First-principles data

crystal; theory; volume per atom [Å³ per atom]
chalcopyrite AuInTe2; r2SCAN+rVV10; 32.8